Sn₂ZrF₈ [C2/m, #12], ultrathin sheet, 1 layer thick; rVV10; cleaving energy: 0.32 J/m^2
SrTl₂O₂ [R3̄m, #166], ultrathin sheet, N = 3 layers; r²SCAN+D4; cleaving energy: 0.29 J/m^2
Mo₃S₃SeTe₂ [Cm, #8], ultrathin sheet, 1 layer thick; HSE06+D3; cleaving energy: 0.36 J/m^2
InGa₅TeSe₅ [Cm, #8], ultrathin sheet, 1 layer thick; rVV10; cleaving energy: 0.31 J/m^2